r2SCAN+rVV10 predicts that trigonal TaCS (space group No. 164) has a computed bandgap energy of 0.00 eV.

DFT (PBE) gives cubic LaMnGe$_3$ (space group No. 221) a max. atomic moment of 2.02 μB, a μ_0M_s of 0.26 T, an absolute spin polarisation at the Fermi level of 25 % and an E(lowest non-FM order) − E(FM) of 41 meV per magnetic atom.

DFT (r2SCAN) predicts that Sr2Au(PO4)2 (space group C2/m) has a theoretical density of 4.81 g cm⁻³, an E$_{hull}$ (compound itself excluded from the hull) of 49 meV per atom and an E$_{coh}$ per atom of 5.34 eV/atom.

DFT (PBEsol) predicts that FeV2S4 (space group C2/m) has a ΔE$_f$ of -0.95 eV/atom.